Computed values

Within r2SCAN-D4//ωB97X-D3(BJ), the gas-phase dissociative ionization e⁻ + Hf(iPr)(NMe2)3 → Hf(iPr)(NMe2)2⁺ (rearranged) + NMe2 + 2 e⁻ (remark: not checked against measurements) is found to have a thermodynamic threshold energy at 0 K of 9.28 eV.
Within G0W0@ωB97X-D3(BJ)//ωB97X-D3(BJ), gaseous FeF(CO)4 (name: tetracarbonylfluoroiron) (remark: not checked against measurements) is found to have a negative of the energy of occupied level 13 relative to vacuum, counted from the highest, degenerate levels grouped of 15.5 eV, a negative of the energy of occupied level 14 relative to vacuum, counted from the highest, degenerate levels grouped of 16.6 eV, a negative of the energy of occupied level 15 relative to vacuum, counted from the highest, degenerate levels grouped of 17.0 eV, a negative of the energy of occupied level 16 relative to vacuum, counted from the highest, degenerate levels grouped of 17.5 eV, a negative of the energy of occupied level 17 relative to vacuum, counted from the highest, degenerate levels grouped of 19.7 eV and a negative of the energy of occupied level 18 relative to vacuum, counted from the highest, degenerate levels grouped of 20.2 eV.
CO₂/HfSi(210) (Si termination, lattice parameters b < c < a) was studied in optB88-vdW//rev-vdW-DF2 (remark: the same calculation in rev-vdW-DF2 missed its lab check), where its surface binding energy of the adsorbate, Eb (negative if bound) equals -1.41 eV and its E_f [H₂O(g)/CH₄(g)/H₂(g) reference] equals 0.47 eV.
Within transition-state theory on HSE06-D3(BJ)//r2SCAN+rVV10, the etch step H2O2(g) → H2O (near the surface, with no covalent bond to it) + O (on the site's neighbour Si and a further Si), with the surface's Si-Si and As-Si parted (the first reaction of H2O2 near the Si-Si back bond of (*Si)2(*SiH)SiH; doped with As; As in place of a subsurface Si, two bonds from the site) on silicon (100) surface in the 2×1 reconstruction with one hydrogen atom at each end of every dimer (cell area 1.18 nm²) (remark: r2SCAN+rVV10 missed its lab check on barriers; a state is metallic, and so sensitive to the k-mesh; another bond may react more easily; for very heavy doping, and the dopant's effect is uncertain by about 0.1 eV; its electronic state is in doubt) is found to have a log₁₀ of the barrier-crossing rate (s⁻¹ per free site) from the gas phase at 25 °C and 1 Torr of 0.9, a log₁₀ of the barrier-crossing rate (s⁻¹ per free site) from the gas phase at 250 °C and 1 Torr of 2.2, a log₁₀ of the barrier-crossing rate (s⁻¹ per free site) from the gas phase at 600 °C and 1 Torr of 3.1, a decadic logarithm of the barrier-crossing rate constant in s⁻¹ from the adsorbed state at 25 °C of 6.8, a decadic logarithm of the barrier-crossing rate constant in s⁻¹ from the adsorbed state at 250 °C of 9.8 and a decadic logarithm of the barrier-crossing rate constant in s⁻¹ from the adsorbed state at 600 °C of 11.5.
Na on Nb's site in NbSi2 (P6222) (rich limits set by the pure elements or spontaneous vacancies, ignoring other compounds) was studied in RPBE on r2SCAN geometries (remark: not checked against measurements), where its heat of solution of bulk sodium at the Nb-rich limit equals 4.14 eV and its heat of solution of bulk sodium at the Si-rich limit equals 2.56 eV.
Within r²SCAN, polar orthorhombic (Pca21) Hf₀.₅Zr₀.₅O₂ with Ba on 3.12% of the cation sites and W on 3.12% of the cation sites (zero stress, single Hf₁₅Zr₁₅BaWO₆₄ SQS, single domain, axis 1 ∥ long axis, axis 3 ∥ P (fluorite reference)) (remark: not checked against measurements) is found to have a piezoelectric strain constant d33 of -2.7 pm/V, a piezoelectric strain constant d31 of -11.6 pm/V, a piezoelectric strain constant d32 of -1.2 pm/V, a piezoelectric strain constant d15 of -6.5 pm/V, a piezoelectric strain constant d24 of 8.2 pm/V and a d33,f (clamped film, along c) of -5.44 pm/V.
Within LAK on r2SCAN geometries, an O atom (bonded to 1 Ga and 3 Zn; 3.14 Å from the defect) at an O vacancy holding one H (charge +1; as H on metal; the missing O was bonded to 4 Zn; nearest metals Zn at 1.8 Å, Zn at 1.9 Å, Zn at 2.6 Å, Zn at 2.7 Å and Zn at 3.1 Å) in amorphous Ga-Zn mixed oxide with a molar Ga-to-Zn ratio of 1:5 (remark: such values missed their lab check; a learned potential made the glass) is found to have a ¹⁷O C_Q of -3.39 MHz.
Within r2SCAN on HSE06 geometries, Pb on Si's site in beta-Si3N4 (P63/m) (charge -1, spin 1/2, about Cs symmetry, nucleus: Pb with 4 N at 2.12 to 2.15 Å, part of the defect and with the most spin) (remark: this charge is never the stable one; the isotropic part lacks core polarization) is found to have a Fermi-contact hyperfine coupling of ²⁰⁷Pb of 33796 MHz and a b for ²⁰⁷Pb (A∥ = a + 2b) of -28.9 MHz.
gaseous NiCl(NH2) (name: amidochloronickel) was studied in G0W0@ωB97X-D3(BJ)//ωB97X-D3(BJ) (remark: not checked against measurements), where its negative of the energy of occupied level 13 relative to vacuum, counted from the highest, degenerate levels grouped equals 13.0 eV, its negative of the energy of occupied level 14 relative to vacuum, counted from the highest, degenerate levels grouped equals 13.5 eV, its negative of the energy of occupied level 15 relative to vacuum, counted from the highest, degenerate levels grouped equals 14.2 eV, its negative of the energy of occupied level 16 relative to vacuum, counted from the highest, degenerate levels grouped equals 14.9 eV, its negative of the energy of occupied level 17 relative to vacuum, counted from the highest, degenerate levels grouped equals 15.8 eV and its negative of the energy of occupied level 18 relative to vacuum, counted from the highest, degenerate levels grouped equals 16.9 eV.
An O atom (bonded to 3 In and 1 Zn; 3.40 Å from the defect) at an O vacancy with two H 4.3 Å away (charge 0; as two H on metals; the missing O was bonded to 4 In; the metals nearest to the vacant site are In at 2.2 Å, In at 2.7 Å, In at 2.7 Å, In at 2.9 Å and Zn at 3.0 Å) in amorphous In-Zn oxide (In:Zn = 1:2) was studied in r²SCAN (remark: such values missed their lab check; a learned potential made the glass; includes a lasting rearrangement of the glass), where its ¹⁷O C_Q equals 2.21 MHz and its electric field gradient asymmetry parameter equals 0.83.
Within detailed balance with unit sticking on rev-vdW-DF2, Ni(PF₃)₄ adsorbed on δ-Ni₂Si(100) (b < a < c setting) with Ni termination (remark: this method missed its lab check on binding energies; some starts fell apart, so it may be short-lived) is found to have a common logarithm of the desorption rate coefficient k_des in s⁻¹ at 200 °C of 11.8, a common logarithm of the desorption rate coefficient k_des in s⁻¹ at 300 °C of 12.6 and a common logarithm of the desorption rate coefficient k_des in s⁻¹ at 400 °C of 13.2.
Sn at the In position paired with Zn at the In position in c-In₂O₃ (ground-state configuration in each charge state) was studied in r²SCAN (remark: not checked against measurements), where its P_min (q = 0), lowest principal value of the elastic dipole tensor Pij (P > 0 for expansion) equals -8.2 eV, its P2 (q = 0), elastic dipole tensor eigenvalue with P1 ≤ P2 ≤ P3 (positive for expansion) equals -6.5 eV and its largest principal value of the elastic dipole tensor in charge state 0 (positive for lattice expansion) equals -5.3 eV.
In at the Sn position paired with Nb at the Sn position in rutile SnO₂ (P4₂/mnm) (charge +1, spin 1/2, about Cs symmetry, nucleus: Sn with 6 O at 1.99 to 2.16 Å, 2.16 Å from the atom with the most spin) was studied in DD-PBE0 on HSE06 geometries (remark: the isotropic part lacks core polarization), where its isotropic component of the tin-119 hyperfine tensor equals 113 MHz and its axial component b of the tin-119 hyperfine tensor (A∥ = A_iso + 2b) equals 4.45 MHz.
Within G0W0@ωB97X-D3(BJ)//ωB97X-D3(BJ), gaseous MoH2Cl (name: chlorodihydridomolybdenum) (remark: not checked against measurements) is found to have a negative of the energy of occupied level 7 relative to vacuum, counted from the highest, degenerate levels grouped of 11.9 eV, a negative of the energy of occupied level 8 relative to vacuum, counted from the highest, degenerate levels grouped of 12.0 eV, a negative of the energy of occupied level 9 relative to vacuum, counted from the highest, degenerate levels grouped of 12.5 eV, a negative of the energy of occupied level 10 relative to vacuum, counted from the highest, degenerate levels grouped of 13.1 eV and a negative of the energy of occupied level 11 relative to vacuum, counted from the highest, degenerate levels grouped of 24.4 eV.
Within ωB97X-D3(BJ), the gas-phase protolysis Sc(Me-amd)Cp2 + HCOOH → Sc(Me-amd)(HCOO)Cp + CpH (Me-amd: N,N'-dimethylacetamidinate) is found to have a r(Sc–C) of the reacting bond in the first reactant of 2.47 angstrom, a BO_Mayer(Sc–C) of the reacting bond in reactant 1 of 1.74, a Hirshfeld charge of Sc in the first reactant of 0.42 e, a R_H–O (reacting bond in reactant 2) of 0.97 angstrom and a Mayer bond order of the reacting H-O bond in the second reactant of 0.95.
A Zn atom (bonded to 3 O; 3.98 Å from the defect) at an O vacancy holding one H (charge +1; as H on metal; the missing O was bonded to 2 Ga and 1 Zn; nearest metals Ga at 1.9 Å, Zn at 2.0 Å, Ga at 2.5 Å, Ga at 2.5 Å and Zn at 3.5 Å) in amorphous Ga-Zn oxide (Ga:Zn = 2:1) was studied in r²SCAN (remark: such values missed their lab check; a learned potential made the glass; includes a lasting rearrangement of the glass), where its C_Q(⁶⁷Zn) equals 52.8 MHz and its electric field gradient asymmetry parameter equals 0.41.